Computed values

W-on-Hf substitution near the interface between an amorphous HfO2 overlayer and a WS2 monolayer (a-HfO2 side, 2.8 Å from interface 1, site with 6 O nearest neighbors) was studied in TASK (remark: one site in one model; shallow levels aren't counted), where its lowest-energy charge state throughout the monolayer WS2 gap equals 2 e.
Within HSE06 ΔSCF, a Ga atom (bonded to 3 N at 1.95 to 2.07 Å and 1 Si at 2.40 Å; 1.8 Å from the defect's centre; 0.6 Å into the Al0.25Ga0.75N from the interface at the metal face (0001) of Al0.25Ga0.75N) at an N vacancy (charge -1; 1.2 Å into the amorphous Si3N4 from the interface at the metal face (0001) of Al0.25Ga0.75N) in a stack of Si3N4/Al0.25Ga0.75N structure with polar interfaces (remark: atoms' shifts narrowly missed their lab check; one small model of the interface) is found to have a Ga 2p core-level shift relative to the mean binding energy inside defect-free Al0.25Ga0.75N of -0.70 eV.
Within r2SCAN+rVV10, a surface Hf atom (bonded to 6 O, and to Si of the adsorbate; 1.1 Å below the adsorbate-free surface's top heavy atom) beside the adsorbed product of the step SiCl3* → SiCl2* + Cl* (earlier: Si2Cl6 dissociates at its bond to SiCl3; SiCl3 = trichlorosilyl) on clean m-HfO2(-111) (coverage 0.76 × 10¹⁴ cm⁻²) (remark: the product may have lower forms) is found to have a shortest Hf–O bond of 2.03 Å, a Hf-O bond length (max) of 2.35 Å and an interatomic distance of the Hf-Si bond (substrate to adsorbate) of 2.84 Å.
Within optB88-vdW//rev-vdW-DF2, the reaction CH3OH* → CH3* + OH* on Mo(110) precovered with 8.9 Cl per nm² (1.12 nm² cell) (remark: the same calculation in rev-vdW-DF2 missed its lab check on clean surfaces' barriers; the layer rearranges into a higher form than its reference, and a lower one may exist) is found to have an energy barrier for the surface reaction from the adsorbed initial state of 1.60 eV, a reverse barrier height, Eb,rev, from products at infinite separation on the surface of 1.84 eV and an energy of the activated complex relative to the reactant in the gas phase of 1.34 eV.